formula & symmetry & system & theory & remark & result \\
\hline
Si0.5Ge0.5(100), with OH on each dimer's Si and H on its Ge, on alternate sides of the row & - & band of the O-H stretch of OH bonded to Si (4 modes per cell), 1.2 nm² cell & r²SCAN+rVV10 & one random arrangement of the alloy & average interatomic distance in the bonds that stretch 0.962 Å; bond-projected interatomic force constant in Cartesian coordinates 49.6 eV/Å² \\
missing O atom near the interface of amorphous HfO$_{2}$ with amorphous InGa$_{3}$Zn$_{2}$O$_{8}$ & - & 0.7 Å into the amorphous InGa3Zn2O8 from interface 1, at a site bonded to 1 Ga + 1 Hf + 1 Zn & HSE06 & one site in one model & net spin moment of the cell at charge +2 0.00 μB; d$_{min}$(Ga-Hf) across the vacancy, q = +2 3.19 Å \\
e + SiH$_{2}$(CO) → H + SiH(CO)+ + 2e (dissociative ionization, gas phase) & - & - & ωB97M-V//ωB97X-D3(BJ) & not checked against measurements & thermochemical threshold E$_{th}$(0 K) 10.92 eV \\
a-Si$_{3}$N$_{4}$ with an areal density of 4.3 per nm² for NH$_{2}$ and 4.3 per nm² for NH & - & reaction N-H* + HfCp2Cl2 → N-Hf(C5H5)2Cl* + HCl (HfCp2Cl2 = dichlorobis(cyclopentadienyl)hafnium) at a full inhibitor layer of acetylacetone (enol) (bound by Hacac + NH2* → C5H7O2* + NH3; 3.4 per nm²), less one molecule per cell,, 1.16 nm² cell & r²SCAN+rVV10 & not checked against measurements; its edge-sharing tetrahedra may be unusually reactive; one patch of a glass that a learned potential made; the slab has a lower form & ΔE, separated reactants → separated products 2.21 eV \\
cubic Li$_{2}$AuGa & F-43m & - & LAK & not checked against measurements & ballistic-limit conductance per cross-sectional area, current crossing the (001) plane 0.852 ×10¹⁵ S/m²; ballistic-limit conductance per cross-sectional area, current crossing the (110) plane 0.828 ×10¹⁵ S/m²; ballistic-limit conductance per cross-sectional area, current crossing the (111) plane 0.843 ×10¹⁵ S/m²; ballistic conductance per area, mean over all planes 0.840 ×10¹⁵ S/m² \\
single Ir adatom at an Mg-substituted A-type step of Ir(111), with every second edge atom replaced by Mg & - & - & RPBE & the same calculation in r2SCAN+rVV10 missed its lab check on barriers; the adatom is metastable, as it's lower once it enters or rearranges the surface; the added element's arrangement is assumed & E$_{a}$ for hopping on the upper terrace 0.532 eV; hopping activation energy along the base of the step 1.314 eV; activation energy for hopping down over the step edge, starting at the upper edge 0.954 eV; ΔE$_{ES}$ for the hopping mechanism, E$_{TS}$(descent) − E$_{TS}$(terrace) 0.124 eV; E$_{a}$ for step descent by exchange (initial state at the upper step edge) 0.247 eV; Ehrlich–Schwoebel barrier for exchange (step-descent saddle energy minus terrace saddle energy) -0.583 eV \\
F adsorbed on clean Cu(110), coverage 1.4 nm⁻² & - & reaction F(g) → F(surface), 0.72 nm² cell & rev-vdW-DF2//r²SCAN+rVV10 & r2SCAN+rVV10 missed its lab check & mean differential reaction energy over the range from zero to this coverage -4.32 eV \\
am-InGaZnO$_{4}$ & - & O atom (bonded to 2 In and 1 Zn at 1.89 to 2.12 Å), defect-free, quenched sample 6 & HSE06 on r²SCAN geometries & such values missed their lab check; a learned potential made the glass & C_Q(¹⁷O) -4.25 MHz \\
aqueous-phase scission of the silicon–oxygen bond in Si(OH)$_{2}$F-OSiH$_{3}$ (a molecular model for SiO$_{2}$) by the OH⁻ ion & - & 3 further explicit waters, etchant at 1 mol/L, associative path & ωB97M-V/C-PCM//B3LYP-D4 & this method missed its lab check & Gibbs free energy of activation ΔG‡ at 25 °C for the greatest climb from the reactants or any previously reached minimum 46.3 kJ mol⁻¹; base-10 logarithm of the per-bond Eyring rate in s⁻¹ at 25 °C and an etchant concentration of 1 mol L⁻¹ 4.7 \\
rutile GeO2 & P42/mnm & interstitial C & DD-RSH-CAM & a lower state may be missing; the host's gap may be too wide; this method missed its lab check & transition level (+4/+2) above E$_{v}$ 2.99 eV; transition level (+4/+2) below E$_{c}$ 2.24 eV; transition level (+2/0) above E$_{v}$ 4.40 eV; transition level (+2/0) below E$_{c}$ 0.83 eV \\
gas-phase dissociative ionization e⁻ + ZnMe(GeH3) → Zn(GeH3) + CH3⁺ + 2 e⁻ & - & - & B2GP-PLYP-D3(BJ)//ωB97X-D3(BJ) & not checked against measurements & thermochemical threshold E$_{th}$(0 K) 12.70 eV \\
short-circuited Pd(001)/KNbO$_{3}$(001)/Pd(001) capacitor with a tetragonal P4mm film & - & 17 cation planes thick, ending in NbO2, fcc Pd strained to fit the film, abrupt single-domain model, planes counted from the interface that the polarization points away from & r²SCAN+rVV10 & not checked against measurements & DOS(E$_{F}$) of cation plane 7 0.032 per eV per cation; DOS(E$_{F}$) of cation plane 8 0.00083 per eV per cation; DOS(E$_{F}$) of cation plane 9 0.075 per eV per cation; DOS(E$_{F}$) of cation plane 10 0.0017 per eV per cation; DOS(E$_{F}$) of cation plane 11 0.15 per eV per cation; DOS(E$_{F}$) of cation plane 12 0.0031 per eV per cation \\
diffusion of the interstitial O in bulk L12 Al3Sc & - & - & RPBE & not checked against measurements & migration barrier E$_{m}$ 0.52 eV \\
a-SiN:H with 20 at.% H (Si$_{44}$N$_{62}$H$_{26}$ model) & - & reaction Si-H + NH3 → Si-NH2 + H2 of one molecule with one Si-H bond, at one 1.48 Å bond picked for a low transition state, with the attacked Si bonded to H at 1.48, N at 1.78, N at 1.81 and N at 1.82 Å, and the leaving H to 1 Si & PBE0-D3(BJ) on r²SCAN+rVV10 geometries & barely checked against measurements; the glass is a bond-switching model; probably about 0.2 eV too low, to judge by coupled cluster on molecules & saddle-point energy (isolated molecule + pristine glass taken as zero) 0.77 eV; barrier to reaction from the molecule's energetically most favourable state beside the bond 1.45 eV \\
α-cristobalite SiO2(101) with 4.9 Si-H per nm² & - & surface Si atom (bonded to H and 3 O; 0.5 Å below the surface's top heavy atom; one of 4 alike) & r²SCAN ΔSCF on r²SCAN+rVV10 geometries & its lab check passed, but had no case like this & silicon 2p3/2 ionisation energy referred to the vacuum level and calibrated against one measured line 108.01 eV; binding energy offset of the silicon 2p3/2 photoemission peak from the substrate's own peak -0.37 eV; initial-state contribution to the Si 2p3/2 core-level shift relative to the substrate peak -0.40 eV; final-state contribution to the Si 2p3/2 core-level shift relative to the substrate peak 0.03 eV \\
otherwise H-covered Si(001)-2×1 & - & band of the rock of SiH2 bonded to Cl and Ge (one mode per cell) at the reacting site after the step SiH2Cl2(g) → SiH2Cl* + Cl* (at the two atoms of one dimer (bare Si and bare Ge)), 2.4 nm² cell & r²SCAN+rVV10 & not checked against measurements; this method's intensities are noisy on Si and Ge, and weak ones by twofold or more; the product may have lower forms & IR intensity per cell from the dynamic dipole normal to the surface 0.1 km/mol \\